First-principles data

compound; symmetry; functional; result
InZnAg₂Sr; #44; r²SCAN; "interband ε2 (3 eV) 4.3; interband ε2 (5 eV) 4.3"
Ni2HfSn; P63/mmc; r²SCAN; "interband ε2 (0.5 eV) 13; interband ε2 (0.75 eV) 20; interband ε2 (1 eV) 40; interband ε2 (1.25 eV) 25; interband ε2 (1.5 eV) 16; interband ε2 (2 eV) 15"
Pd₄La₃P₄; #71; r²SCAN; "interband ε2 (0.5 eV) 29; interband ε2 (0.75 eV) 28; interband ε2 (1 eV) 25; interband ε2 (1.25 eV) 19; interband ε2 (1.5 eV) 13; interband ε2 (2 eV) 14"
Pd₉MgTe₂; #123; r²SCAN; "interband ε2 (0.5 eV) 70; interband ε2 (0.75 eV) 57; interband ε2 (1 eV) 35; interband ε2 (1.25 eV) 32; interband ε2 (1.5 eV) 34; interband ε2 (2 eV) 30"